Calculated properties

crystal  case  method  remark  Hirshfeld moment of Sn [μB]  net spin moment [μB]
single Sn atom on freestanding monolayer 1H-WS2 with a V_W defect  at its deepest site  r2SCAN+rVV10  the spin state depends on the k-mesh  0.08  2